Calculated properties

bare Ru(0001), Cl atom (in ClSi; bonded to Si) of reacted SiCl2 (split into ClSi (on Ru) and Cl (on Ru)), coverage 0.99 per nm²
functional: PBEsol ΔSCF on r2SCAN+rVV10 geometries
remark: not checked against measurements; other products may be lower
core-level Cl 2p3/2 binding-energy shift (relative to Cl bonded to Si in gaseous SiCl2, after adding the adsorbate-free surface's work function): -2.11 eV

gaseous MnOF, name: fluorooxomanganese
functional: ωB97M-V//ωB97X-D3(BJ)
remark: spin-contaminated
ground-state spin multiplicity: 5

protonolysis reaction In(CH₃)₃(g) + HCOOH(g) → In(HCOO)(CH₃)₂(g) + CH₄(g)
functional: r2SCAN-D4//ωB97X-D3(BJ)
remark: the same calculation in ωB97M-V missed its lab check on activation energies
activation enthalpy at 298 K (from separated reactants, singlet path): -48.6 kJ/mol

C at the Σ3(112)[11̄0] symmetric tilt GB in fcc Cu, interstitially segregated, 6.39 solute atoms per square nanometre
functional: r²SCAN
remark: the solute changed the boundary's structure
shortest C-Cu distance: 2.00 Å
Bader charge of the C solute: -0.92 e
expansion normal to the boundary, relative to the clean one: 0.32 Å

one In atom on free-standing pristine monolayer h-BN
functional: HSE06+rVV10 on r2SCAN+rVV10 geometries
remark: not checked against measurements
barrier to pass through the sheet from where it lands: 9.28 eV

α-quartz SiO₂, Mg on the Si site adjacent to a H interstitial defect, net magnetization 0 μB (q = +1), 1 μB (q = 0), metastable geometry for q = 0
functional: HSE06 + one-dimensional multiphonon theory
remark: it has rearranged away from the named sites; a lower electronic state was found; one vibration describes it poorly; from an extrapolated curve; other routes probably dominate; such values missed their lab check badly, and real capture can be far faster
direct multiphonon capture cross-section at 300 K (electron capture at charge +1): 2.5e-15 cm²
direct multiphonon capture cross-section at 150 K (electron capture at charge +1): 2.8e-15 cm²
direct multiphonon capture cross-section at 450 K (electron capture at charge +1): 2.9e-15 cm²
direct multiphonon capture coefficient at 300 K (electron capture at charge +1): 4.2e-08 cm³/s
activation energy of the capture cross-section near 300 K (electron capture at charge +1): 0.01 eV

amorphous InGaZnO4 (cooled at 270 K/ps), Zn atom (bonded to 4 O; 3.15 Å from the defect) at interstitial H (charge +1; as a hydroxyl; nearest metals In at 2.7 Å, Zn at 2.8 Å, In at 2.8 Å, In at 3.1 Å and In at 3.1 Å)
functional: r²SCAN
remark: not checked against measurements; a learned potential made the glass; includes a lasting rearrangement of the glass; without the cell's charged background, about 0.2 eV higher per unit of positive charge; with the core hole its sign may differ
initial-state Zn 1s binding-energy shift (relative to its element's mean in the defect-free film): 0.14 eV
initial-state Zn 1s binding-energy shift (relative to the same atom without the defect): -0.21 eV

zincblende InP, Mn on the In site, q = -1, S = 5/2, without phonon–carrier scattering, n_def = 1×10²⁰ cm⁻³
functional: PBEsol (partly with r2SCAN force constants) + T-matrix and Boltzmann transport
remark: the same calculation in r2SCAN missed its lab check on dopants that give free carriers; the defect's scattering is probably a little low; leaves out scattering by the defect's spin or reorientation; the change in the bonds probably reaches beyond the atoms calculated
reduction of the lattice thermal conductivity at 300 K: 44 %
added thermal resistivity at 300 K: 15 m K/kW

reactant complex of the gas-phase oxidative addition Ru(CH3)Cp(CO) + HCl → RuH(CH3)CpCl(CO), singlet state
functional: ωB97X-D3(BJ)
entropy at 298 K and 1 bar relative to the separated reactants: -140.4 J/(mol K)
total Hirshfeld charge on the first reactant's atoms: -0.18 e

bilayer of WSSe (S-W-Se from the bottom) on MoSSe (S-Mo-Se from the bottom) midway between AbA BcB and AbA CaC stacking, bottom-up stacking notation, uppercase anions, strained into a commensurate 1×1 cell
functional: DFT-LDA
remark: not checked against measurements
energy relative to AbA BcB stacking: 22.74 meV per unit cell
interlayer spacing between the facing atomic planes: 3.137 Å
electrostatic potential step (vacuum above minus below): 1354.8 mV

hydrolytic Si–N scission mediated by aqueous H₃PO₄ in a SiF₃-N(SiH₃)₂ cluster representing silicon nitride, 3 extra explicit H2O, [etchant] = 1 M, associative pathway
functional: r2SCAN-D4/SMD//B3LYP-D4
remark: this method missed its lab check; a lower path may exist; ωB97M-V's Si-N barriers are far below those from measured etch rates
Gibbs energy barrier at 25 °C (largest rise from the reactants or any minimum reached first): 36.5 kJ/mol
log10 of the Eyring rate per bond in s⁻¹ (25 °C, 1 mol/L of etchant): 6.4

monoclinic Ga₂O₃, Fe interstitial defect, q = +1, S = 3/2, without phonon–carrier scattering, n_def = 1×10²⁰ cm⁻³
functional: HSE06 (partly with r2SCAN force constants) + T-matrix and Boltzmann transport
remark: the same calculation in r2SCAN missed its lab check on dopants that give free carriers; the defect's scattering is probably a little low; leaves out scattering by the defect's spin or reorientation; rough, as an atom is too loosely held to be harmonic
mean phonon-defect scattering rate (1.5 THz): 100 ns⁻¹
mean phonon-defect scattering rate (2 THz): 25 ns⁻¹
mean phonon-defect scattering rate (3 THz): 98 ns⁻¹
mean phonon-defect scattering rate (4 THz): 88 ns⁻¹
mean phonon-defect scattering rate (6 THz): 98 ns⁻¹